Simulation summary

CaSrSi4 [P-3m1], scandium atom occupying a calcium lattice site, 1 out of 4
functional: PET-OMAD-S (machine-learned potential)
energy of substitution: 0.37 eV

GeSi3 [P-4m2], arsenic atom occupying a germanium lattice site (site 1 of 2), 1 out of 12
functional: PET-OMat-S (machine-learned potential)
energy of substitution: 0.24 eV

CuAu-ordered CuInS2 [P-4m2], P substituting for S, 1 in 16
functional: r²SCAN
energy of substitution: 1.29 eV

Al10Mn3 [P63/mmc], iron atom occupying a manganese lattice site, 1 out of 6
functional: r²SCAN
energy of substitution: -0.03 eV